Within GGA-PBEsol, NiAuPb₂ (space group P-3m1) (under biaxial strain of -2.4% in the (10-10) plane) is found to have a frequency of the lowest Γ-point optical mode (negative values denote imaginary frequencies) of 77.44 cm-1.